First-principles data

* CH2OH adsorbed on Ru(0001) with a precoverage of 9.8 CO nm⁻², slab cell with a surface area of 1.02 nm²: rev-vdW-DF2 q_ads (Bader) -0.09 e, Δφ on adsorption -0.33 eV, highest harmonic vibrational frequency of the adsorbate 3483 cm⁻¹